* Al9 Ba1 Co2 [No. 191]: r²SCAN phonon-limited resistivity at 300 K along the most conductive direction (r2SCAN) 8.91 μΩ·cm
* Ge1 Li2 Te5 Zn2 [No. 5]: r2SCAN with spin-orbit coupling r2SCAN valence-band split-off energy 0.830 eV, VBM spin splitting (r2SCAN) 12 meV, r2SCAN-calculated Rashba SOC parameter α of the VB edge 0.33 eV Å, single-axis spin fraction at the valence band edge in r²SCAN 95 %, overall single-axis fraction of the VBM spin texture (r2SCAN) 80 %
* ScRuSb [Pnma]: PBE magnetization M 0.00 Bohr magnetons per atom
* Al1 Na3 P2 [No. 72]: HSE06 calculated band gap Eg 2.19 eV
* Bi1 H1 Na4 [No. 36]: r2SCAN with independent particles and r2SCAN's gap, where absorption reaches 1 per μm (remark: by direct transitions alone, 0.33 eV above the indirect gap) photon energy at which the absorption coefficient reaches 1 μm⁻¹ 1.47 eV
* LiGaF4 [P21/c]: r²SCAN magnetization M 0.00 Bohr magnetons per atom
* Y5C2I8 [C2/m]: r2SCAN+rVV10 mass per unit volume 5.19 g/cm3, energy relative to the most stable decomposition products 41 meV/atom, crystal binding energy relative to isolated atoms 4.61 eV atom⁻¹, density of states at the Fermi level 0.21 per eV per atom
* Li1 Pb1 Sc2 [No. 139]: r²SCAN mass per unit volume 5.74 g/cm3, crystal binding energy relative to isolated atoms 3.44 eV atom⁻¹, density of states at the Fermi level 0.412 per eV per atom
* B1 C5 La4 [No. 123]: r²SCAN mean atomic volume 17.1 Å³/atom
* Mg2 Se5 Zn3 [No. 160]: r²SCAN magnetization M 0.00 Bohr magnetons per atom
* sulvanite Cu3VS4: DD-r2SCANH with spin-orbit coupling bandgap difference (lowest direct − fundamental, DD-r2SCANH) 0.38 eV
* O3 Te1 [No. 167], temperature: 300, bands: hse06, carriers: holes, doping: 19: strained cells' stresses (r2SCAN) longitudinal elastic stiffness given to AMSET 267 GPa
* K1 Rh2 Sb2 [No. 139]: r²SCAN electron-phonon resistivity at 300 K 32.1 μΩ·cm
* Pt1 Se1 Te1 [No. 156]: PBEsol ρph(300 K) along the most conductive axis 20.97 μΩ·cm, resistivity anisotropy ρ_max/ρ_min 1.24, ρph(77 K) from Ziman's resistivity formula 3.91 μΩ·cm, temperature coefficient of resistivity (TCR) due to electron-phonon scattering at 300 K 0.35 % per K, Drude transport lifetime τtr at T = 300 K 14.0 fs, ħω_p (PBEsol) 3.95 eV
* Ag3 Rb1 Te2 [No. 12]: r2SCAN+rVV10 formation energy -0.45 eV atom⁻¹
* Ag1 Bi1 O1 Se1 [No. 129]: HSE06 formation energy -0.63 eV atom⁻¹